First-principles data

free-standing (100) slab of tetragonal (P42/nmc) Hf0.5Zr0.5O2 with 8 cation layers, indexed using lattice parameters 3.6, 3.6 and 5.2 Å, alternating planes of hafnium and zirconium, uptake of 3 HF per 37 Å² cell on each face
functional: r2SCAN+rVV10
remark: not checked against measurements; it may have no barrier to the lower form; sensitive to the arrangement of H; only metastable
mean bond length of F bound to 1 cation (at the face with the lower vacuum level): 2.01 Å
mean Bader charge of F bound to 1 cation (at the face with the lower vacuum level): -0.75 e
average bond length of 2-fold coordinated F at the surface with the lower vacuum level: 2.16 angstrom
average net charge from Bader partitioning for fluorine bonded to 2 cations at the surface with the lower vacuum energy level: -0.80 e
average bond length of 3-fold coordinated O at the surface with the lower vacuum level: 2.07 angstrom
average net charge from Bader partitioning for oxygen bonded to 3 cations at the surface with the lower vacuum energy level: -1.29 e